r2SCAN+U gives spodiosite-type Ca2CrO4Cl a mean Ca Bader volume of 12.2 Å³, a mean Cr Bader volume of 7.5 Å³, a mean Cl Bader volume of 29.7 Å³ and a mean O Bader volume of 14.9 Å³.
r2SCAN+U gives spinel cobalt(II,III) oxide a mean Co Bader volume of 8.3 Å³ and a mean O Bader volume of 10.2 Å³.
r²SCAN gives Pd2Cu5Au5 (C2/m) a mean Pd Bader volume of 15.7 Å³, a mean Cu Bader volume of 11.3 Å³ and a mean Au Bader volume of 17.7 Å³.
r²SCAN gives Sc2RhCu (Pmma) a mean Sc Bader volume of 10.8 Å³, a mean Rh Bader volume of 24.2 Å³ and a mean Cu Bader volume of 21.3 Å³.
r2SCAN+rVV10 predicts that C11H16N2O2S (P-1) has a mean C Bader volume of 9.5 Å³, a mean H Bader volume of 6.2 Å³, a mean O Bader volume of 18.5 Å³, a mean N Bader volume of 11.1 Å³ and a mean S Bader volume of 5.7 Å³.
r²SCAN gives YCuGa (P6_3/mmc) a mean Y Bader volume of 15.7 Å³, a mean Cu Bader volume of 19.5 Å³ and a mean Ga Bader volume of 22.2 Å³.
r2SCAN+rVV10 gives Mg2Ga2Se4S (P-3m1) a mean Mg Bader volume of 5.8 Å³, a mean Ga Bader volume of 14.5 Å³, a mean Se Bader volume of 32.7 Å³ and a mean S Bader volume of 31.0 Å³.
r²SCAN predicts that Sr2Mn2OSe2F2 (I4/mmm) has a mean Sr Bader volume of 17.2 Å³, a mean Mn Bader volume of 11.1 Å³, a mean O Bader volume of 13.6 Å³, a mean Se Bader volume of 31.6 Å³ and a mean F Bader volume of 14.0 Å³.
r²SCAN predicts that RbTa3O6(SeO3)2 (P-3m1) has a mean Rb Bader volume of 28.1 Å³, a mean Ta Bader volume of 9.1 Å³, a mean Se Bader volume of 14.7 Å³ and a mean O Bader volume of 15.7 Å³.
r²SCAN gives Y2MgPt3Ge4 (P-4m2) a mean Y Bader volume of 15.8 Å³, a mean Mg Bader volume of 5.5 Å³, a mean Pt Bader volume of 25.1 Å³ and a mean Ge Bader volume of 18.6 Å³.
r²SCAN predicts that MoCoAs (Pnma) has a mean Mo Bader volume of 14.2 Å³, a mean Co Bader volume of 10.8 Å³ and a mean As Bader volume of 14.8 Å³.
r2SCAN+rVV10 predicts that H2Te2O3F4 (Fdd2) has a mean H Bader volume of 1.4 Å³, a mean Te Bader volume of 16.1 Å³, a mean O Bader volume of 15.1 Å³ and a mean F Bader volume of 14.9 Å³.
r²SCAN predicts that MoCoGe (Pnma) has a mean Mo Bader volume of 14.6 Å³, a mean Co Bader volume of 11.4 Å³ and a mean Ge Bader volume of 13.8 Å³.
r²SCAN predicts that La2CoPdN (P4/mmm) has a mean La Bader volume of 21.4 Å³, a mean Co Bader volume of 16.6 Å³, a mean Pd Bader volume of 27.8 Å³ and a mean N Bader volume of 12.1 Å³.
r²SCAN predicts that Ti9Zn2Al (P4/mmm) has a mean Ti Bader volume of 14.4 Å³, a mean Zn Bader volume of 21.6 Å³ and a mean Al Bader volume of 22.2 Å³.
r²SCAN predicts that HfRhAl (P-62m) has a mean Hf Bader volume of 13.9 Å³, a mean Rh Bader volume of 27.1 Å³ and a mean Al Bader volume of 9.4 Å³.
r²SCAN predicts that SrMg4Ga2 (Cmmm) has a mean Sr Bader volume of 21.0 Å³, a mean Mg Bader volume of 15.0 Å³ and a mean Ga Bader volume of 42.6 Å³.
r2SCAN+rVV10 gives C24H12F8I2N6O2 (P-1) a mean C Bader volume of 9.5 Å³, a mean H Bader volume of 5.3 Å³, a mean O Bader volume of 16.4 Å³, a mean N Bader volume of 13.7 Å³, a mean I Bader volume of 42.1 Å³ and a mean F Bader volume of 15.1 Å³.
r²SCAN gives PtSb (P2_1/m) a mean Pt Bader volume of 20.8 Å³ and a mean Sb Bader volume of 19.3 Å³.
r²SCAN gives Pd7Pt2 (P-31m) a mean Pd Bader volume of 14.6 Å³ and a mean Pt Bader volume of 16.4 Å³.
r²SCAN gives LaInGe2 (P4_2mc) a mean La Bader volume of 23.1 Å³, a mean In Bader volume of 24.3 Å³ and a mean Ge Bader volume of 25.2 Å³.
r2SCAN+rVV10 gives C9H14GdN3O10 (P-1) a mean N Bader volume of 12.1 Å³, a mean H Bader volume of 4.3 Å³, a mean Gd Bader volume of 13.9 Å³, a mean C Bader volume of 6.0 Å³ and a mean O Bader volume of 16.8 Å³.
r²SCAN predicts that triclinic stannous pyrophosphate has a mean Sn Bader volume of 24.7 Å³, a mean P Bader volume of 2.9 Å³ and a mean O Bader volume of 15.9 Å³.
r2SCAN+rVV10 predicts that C12H12FNO3 (P-1) has a mean C Bader volume of 9.2 Å³, a mean H Bader volume of 6.0 Å³, a mean O Bader volume of 15.5 Å³, a mean N Bader volume of 12.9 Å³ and a mean F Bader volume of 16.2 Å³.